Simulation summary

r2SCAN meta-GGA gives Ag_Hf in monoclinic HfO2 (space group P2_1/c, no. 14) (net spin 1 μB at charge -2 and 0 μB at charge -3) (remark: such barriers missed their lab check, and real ones can be far lower) a classical barrier to electron trapping by the defect in charge state -2, from configuration-coordinate curves of 0.33 eV and a Marcus-theory energy barrier to electron capture, initial charge -2 of 0.33 eV.
r²SCAN+rVV10 predicts that Ni_4 on TiN(111) whose next N layer is fully replaced by NH (lowest heaped or upright form) (remark: an idealized termination) has a min. d(Ni–Ni), intracluster of 2.39 Å, a minimum distance to surface N atoms of 1.92 Å, a total Bader charge of the cluster of 0.99 e, a ms of the cluster (Hirshfeld, net) of 3.0 μ_B and a cluster–support adhesion energy, E_adh (gas-phase cluster fixed in the adsorbed geometry as reference, positive for binding) of 5.34 eV.